compound & case & theory & remark & result \\
\hline
the gas-phase oxidative addition Ru(cymene) + H2S → RuH(cymene)(SH) & cymene: p-cymene & transition-state theory with Eckart tunneling on PW6B95-D3(BJ)//ωB97X-D3(BJ) (ωB97X-V for some structures) & the same calculation in ωB97M-V missed its lab check on rates; in ωB97M-V at 300 °C it's limited by collisions, so only an upper bound; needs a change of spin, so may be far slower; overstated, as the saddle lies below the reactants; may be far slower at low pressure & log₁₀ k$_{∞}$ at 100 °C (triplet PES, k$_{∞}$ in cm³ molec⁻¹ s⁻¹) -9.4; log₁₀ k$_{∞}$ at 200 °C (triplet PES, k$_{∞}$ in cm³ molec⁻¹ s⁻¹) -9.3; log₁₀ k$_{∞}$ at 300 °C (triplet PES, k$_{∞}$ in cm³ molec⁻¹ s⁻¹) -9.3; log₁₀ k$_{∞}$ at 400 °C (triplet PES, k$_{∞}$ in cm³ molec⁻¹ s⁻¹) -9.3 \\
gas-phase addition W((CH3)3CN)2(N(CH3)2)2 + SiH2Cl2 → W(SiH2ClNC(CH3)3)((CH3)3CN)(N(CH3)2)2Cl & - & transition-state theory with Eckart tunneling on PW6B95-D3(BJ)//ωB97X-D3(BJ) & not checked against measurements; may be far slower at low pressure & decadic logarithm of the reaction rate constant in cm³ per molecule per second at 100 °C in the high-pressure limit -19.3; decadic logarithm of the reaction rate constant in cm³ per molecule per second at 200 °C in the high-pressure limit -18.8; decadic logarithm of the reaction rate constant in cm³ per molecule per second at 300 °C in the high-pressure limit -18.4; decadic logarithm of the reaction rate constant in cm³ per molecule per second at 400 °C in the high-pressure limit -18.1 \\
protolytic elimination of HCl from Ta(NH$_{2}$)$_{2}$Cl$_{3}$ + NH$_{3}$ to form Ta(NH$_{2}$)$_{3}$Cl$_{2}$ in the gas phase & - & transition-state theory with Eckart tunneling on PBE0-D3(BJ)//ωB97X-D3(BJ) & the same calculation in ωB97M-V missed its lab check on rates & decadic logarithm of the reaction rate constant in cm³ per molecule per second at 100 °C in the high-pressure limit -18.1; decadic logarithm of the reaction rate constant in cm³ per molecule per second at 200 °C in the high-pressure limit -17.0; decadic logarithm of the reaction rate constant in cm³ per molecule per second at 300 °C in the high-pressure limit -16.3; decadic logarithm of the reaction rate constant in cm³ per molecule per second at 400 °C in the high-pressure limit -15.9 \\
the gas-phase protolysis Mo((CH3)3CN)2Cl2 + N2H4 → Mo((CH3)3CN)2(NH2NH)Cl + HCl & - & transition-state theory with Eckart tunneling on PBE0-D3(BJ)//ωB97X-D3(BJ) & the same calculation in ωB97M-V missed its lab check on rates & decadic logarithm of the reaction rate constant in cm³ per molecule per second at 100 °C in the high-pressure limit -18.1; decadic logarithm of the reaction rate constant in cm³ per molecule per second at 200 °C in the high-pressure limit -17.3; decadic logarithm of the reaction rate constant in cm³ per molecule per second at 300 °C in the high-pressure limit -16.8; decadic logarithm of the reaction rate constant in cm³ per molecule per second at 400 °C in the high-pressure limit -16.4 \\